BaCaHgP2 in P1 (P1 ordering, 57% unlike pairs) was studied in PBEsol, where its energy relative to the ordered Cmc21 structure equals 51.01 meV per atom.